YAlC (yttrium aluminum carbide) (Cmcm, No. 63)
functional: r²SCAN+SOC
DOS within ~0.2 eV of EF: 0.125 states/eV per atom